Within optB86b-vdW, a bilayer of WSSe (S-W-Se from the bottom) on MoSSe (Se-Mo-S from the bottom) in AbA BcB stacking (sites lettered from the bottom, anions in capitals, strained to a common lattice) (remark: not checked against measurements; sensitive to the choice of valence shells) is found to have a distance from the top atomic plane of the lower layer to the bottom atomic plane of the upper layer of 3.015 Å.
Within optB86b-vdW, the AbC/AcB structure of antiparallel (AP) bilayer ZrSe2 (under a vertical pressure of 4 GPa, sites lettered from the bottom, anions in capitals) (remark: not checked against measurements; sensitive to the choice of valence shells) is found to have a distance from the top atomic plane of the lower layer to the bottom atomic plane of the upper layer of 2.712 Å.